Calculated properties

crystal  space group  system  functional  remark  substitution energy [eV]
MgCo6AsP3  P-6m2  Ir substituting for Co (4-fold site), 1 in 18  rev-vdW-DF2  doubtful: it includes the strain energy of another functional's geometry  0.56
In₆P₃AsSb₂  Pm  substitutional N impurity at the P site (site 2 of 3), 1 of 6 replaced  GGA-PBEsol  doubtful: it includes the strain energy of another functional's geometry  1.36
Ti₅C₃P₂  R-3m  substitutional Si impurity at the C site (site 1 of 2), 1 of 12 replaced  r²SCAN  -  2.90
Sc₄Ir₇Ge₆  Im-3m  substitutional W impurity at the Sc site, 1 of 8 replaced  rev-vdW-DF2  doubtful: it includes the strain energy of another functional's geometry  4.12
wolframite nickel tungstate  -  substitutional Fe impurity at the W site, 1 of 4 replaced  r²SCAN  not the ground state  6.08
Rb₂LiInF₆  Fm-3m  substitutional K impurity at the Rb site, 1 of 8 replaced  vdW-DF3-opt1  doubtful: it includes the strain energy of another functional's geometry  0.03
tetragonal magnesium orthotitanate  -  substitutional As impurity at the Mg site (6-fold site), 1 of 8 replaced  GGA-PBEsol  -  5.74
Hf₂Zr₃Sb₃  P6₃/mcm  substitutional Ta impurity at the Hf site, 1 of 8 replaced  GGA-PBEsol  -  0.82
SnPt₃S₅Te₃  P1  substitutional Se impurity at the Te site (site 3 of 3), 1 of 6 replaced  r²SCAN+D3(BJ)  doubtful: it includes the strain energy of another functional's geometry  -0.17
MnIr₃  P-6m2  substitutional Mo impurity at the Mn site, 1 of 9 replaced  HSE  -  -2.78
MgAl2O4  Cmcm  H substituting for O (next to 4 Al), 1 in 40  SCAN+rVV10  doubtful: it includes the strain energy of another functional's geometry  8.19
BeCdGe₂P₄  I-4  substitutional Hg impurity at the Cd site, 1 of 5 replaced  GGA-PBEsol  -  0.33
PdZn₇  Fm-3m  substitutional Mg impurity at the Zn site (next to 12 Zn), 1 of 28 replaced  PET-OMat-S (machine-learned potential)  -  -0.02
ordered Mg₀.₅Cd₀.₅Te  R3m  substitutional Ga impurity at the Mg site (site 1 of 2), 1 of 8 replaced  TM  doubtful: it includes the strain energy of another functional's geometry  2.04
Ca₂Ni₃As₄  P4mm  substitutional Ge impurity at the As site (5-fold site), 1 of 16 replaced  HSE  doubtful: it includes the strain energy of another functional's geometry  0.51
SrIrSi  P213  Ge substituting for Si, 1 in 8  GGA-PBEsol  -  0.38
GeBi₂Te₄  R-3m  substitutional K impurity at the Bi site, 1 of 8 replaced  r²SCAN+rVV10  -  -0.11
Cs₂PdHgBr₆  I4/mmm  substitutional S impurity at the Br site (next to 1 Pd), 1 of 24 replaced  PET-OMat-S (machine-learned potential)  -  1.90
ordered Ge₀.₅Si₅.₅C  R3m  substitutional P impurity at the C site (site 1 of 2), 1 of 6 replaced  GGA-PBEsol  -  -2.19
TaRe₃S₄Te₄  R3m  substitutional vanadium impurity at the Ta site, 1 of 4 replaced  PET-OMAD-S (machine-learned potential)  -  -0.13
Sc₃NiGa₂Al₃  P31m  substitutional Cu impurity at the Ga site, 1 of 6 replaced  AM05  doubtful: it includes the strain energy of another functional's geometry  0.84
Sr₆PtBi₂  P-62m  substitutional K impurity at the Sr site (11-fold site), 1 of 18 replaced  HSE  -  0.56
hP12-WB2  P63/mmc  Ag substituting for W, 1 in 16  PET-OMAD-S (machine-learned potential)  -  3.40
Nb5Si3  P63/mcm  Cd substituting for Nb (8-fold site), 1 in 20  rev-vdW-DF2  doubtful: it includes the strain energy of another functional's geometry  2.60
strontium iron niobate  Fm-3m  substitutional Zn impurity at the Fe site, 1 of 4 replaced  GGA-PBEsol  not the ground state  -0.04
Ga₆AlAs₄Sb₃  Cm  substitutional Bi impurity at the Sb site (site 3 of 3), 1 of 9 replaced  r²SCAN-L  doubtful: it includes the strain energy of another functional's geometry  0.63
HfPd₃Te₇Se  P3m1  substitutional P impurity at the Te site (site 2 of 7), 1 of 21 replaced  PET-OMAD-S (machine-learned potential)  doubtful: it includes the strain energy of another functional's geometry  0.60
CaLaCo₄Ge₄  P4/mmm  substitutional Zr impurity at the La site, 1 of 4 replaced  HSE  -  0.73
Nb₃Co  Pm-3n  substitutional Ir impurity at the Co site, 1 of 8 replaced  PET-OMat-S (machine-learned potential)  -  -1.61
PtCu3  Pm-3m  Hf substituting for Cu, 1 in 24  r²SCAN  -  -1.87
MgCdHg₂Te₄  P-42m  substitutional Al impurity at the Cd site, 1 of 4 replaced  rSCAN  doubtful: it includes the strain energy of another functional's geometry  0.74
Ag₂Ga₂SSe₃  C2  substitutional Ge impurity at the Ga site, 1 of 8 replaced  optB88-vdW  doubtful: it includes the strain energy of another functional's geometry  1.45